Compound; Symmetry; Case; measured; Functional; Remark; Highest phonon wavenumber at q = 0 (without LO–TO splitting) [cm^-1]
Bi₂GeSe₄; R3̄m; -; -; LDA; without LO-TO splitting; 187
AsGeNb; I4mm; -; -; optB88-vdW; without LO-TO splitting; 215
Cd4ZnS5; I-4m2; -; -; PET-OMAD-S (machine-learned potential); without LO-TO splitting; 301
BrCl₂I₃Y₂; P1; lattice fixed to that of Sc₂Cl₂I₃Br; -; PET-OMat-S+D3(BJ) (machine-learned potential); without LO-TO splitting; 265
Ge₆Si₃Sn; Cm; pressure: 4 GPa; -; PBEsol; without LO-TO splitting; 417
Sc2CH2; P-3m1; -; -; r2SCAN; without LO-TO splitting; 1171
AsF₆NS₂; C2/m; pressure: 1.5 GPa; -; optB88-vdW; without LO-TO splitting; 1480
SeSn₃Te₂; P3m1; -; -; CHGNet 0.3.0 (machine-learned potential); without LO-TO splitting; 82
CaS₃Sn₂; P3̄m1; lattice fixed to that of CaSn₂Se₃; -; HSE06; without LO-TO splitting; 234
Pd₂SrZn; R3̄m; -; -; PBEsol; without LO-TO splitting; 215
InGa2Al3P6; P-4m2; -; -; GFN1-xTB (tight binding); without LO-TO splitting; 403
In3Ga3AlAs7; R3m; on the lattice of In3Ga3AlSb7; -; PBEsol; without LO-TO splitting; 282
AlAsO₆Sr₂; Fm3̄m; +2% [111] uniaxial strain; -; PBEsol; without LO-TO splitting; 772
CGe₈Pb; R3m; -; -; PBEsol; without LO-TO splitting; 597
AlAs₃NSb₃; Cm; -; -; SOGGA; without LO-TO splitting; 663
PtRb₂Te₂; Immm; -; -; PBEsol; without LO-TO splitting; 184
AlO₄RbSi; I4̄; -; -; PET-MAD-S 1.6 (machine-learned potential); without LO-TO splitting; 1027
AsBa₂La₂P; Imma; -; -; r2SCAN; without LO-TO splitting; 187
CdS₇Zn₆; R3m; -; -; r2SCAN; without LO-TO splitting; 348
GaO₄V; I4̄; -; -; PET-OMAD-S (machine-learned potential); without LO-TO splitting; 978
Nb2O5; Pmmn; -; Nb2O5 (H, P2/m): highest zone-centre phonon = 995 cm⁻¹ (298 K); r2SCAN; without LO-TO splitting; 977
Ta3Pd2; I4/mmm; -2% biaxial strain in the (001) plane; -; SevenNet-0 (machine-learned potential); without LO-TO splitting; 181
BBrClI; P2₁/m; pressure: 1 GPa; -; LDA; without LO-TO splitting; 885
H5NI2; Imm2; -; -; PET-MAD-S 1.6+D3(BJ) (machine-learned potential); without LO-TO splitting; 3159
SbScSeTe₂; C2/m; -; -; r²SCAN+D3(BJ); without LO-TO splitting; 255
AgCaH₆Rh; F4̄3m; -1.5% [001] uniaxial strain; -; r2SCAN; without LO-TO splitting; 1960
IrPtW₂; Pmmm; -; -; PBEsol; without LO-TO splitting; 202
Al₂Se₄Te; I4/m; -2% [110] uniaxial strain; -; r2SCAN; without LO-TO splitting; 417
BaF₂Sr; R3̄m; -; -; PBEsol; without LO-TO splitting; 281
BCaGe₂Ru₂; P4/mmm; -; -; PBEsol; without LO-TO splitting; 577
Al4P2AsSb; I-42m; -; -; r2SCAN; without LO-TO splitting; 400
B₂Cl₂O₃Sn; P31m; -; -; rVV10; without LO-TO splitting; 922